Simulation summary

In3AlAs2Sb2 in P3m1, (11-20) surface, 6.6 Å film by DFT-r2SCAN → ionization energy 5.2 eV
monoclinic ordered Ga0.4Al0.6As in Cm, neutral point defect Va_As (site 3 of 5), supercell size: 30 atoms by TM (remark: doubtful: the moment doesn't fit the electron count, so bands are partly filled on this k-mesh) → net spin moment of the cell 0.852 μB, largest spin moment on one atom 0.122 μB
L10 IrNb, point defect Mo_Nb, on 1 of 16 sublattice sites by DFT-HSE06 → substitution energy 0.1 eV
ScTi2Al4 in I4/mmm, neutral Al-on-Ti antisite, 28-atom cell, from the pure elements by DFT-r2SCAN → defect formation energy 0.5 eV
tetragonal Al4Ni5Zr in P4/mmm, (110) slab, 4.1-Å-thick slab by HISS (remark: doubtful) → density of states within about 0.2 eV of the Fermi level 0.446 states/eV per atom
trigonal Ca2MgO3 in P-3m1 by MACE-MPA-0 (machine-learned potential) → energy of formation -2.9 eV/atom
rhombohedral Mg5Zn in R32, (10-10) slab, 7.7-Å-thick slab by DFT-PBEsol → surface energy 0.8 J/m2
monoclinic CrMnO6Y2 in P2_1/c by HSEsol (remark: not the ground state) → net moment 0.7 μB/atom
orthorhombic AsCoSc2 in Amm2, (010) slab, 10.7-Å-thick slab by DFT-HSE06 → density of states within about 0.2 eV of the Fermi level 0.244 states/eV per atom, spin polarisation near the Fermi level -63.91 %, largest spin moment on one atom 2.015 μB
cubic Mo9Ta3W4 in Pm-3m by DFT-PBEsol → energy of formation -0.1 eV/atom
hexagonal Al3Co2PdZr3 in P-62m, (10-10) slab, 18.0-Å-thick slab by vdW-DF-cx → density of states within about 0.2 eV of the Fermi level 0.730 states/eV per atom
orthorhombic Cu2GeHgS2Te2 in Fmm2, (110) slab, 11.6-Å-thick slab by DFT-r2SCAN → electron affinity 4.5 eV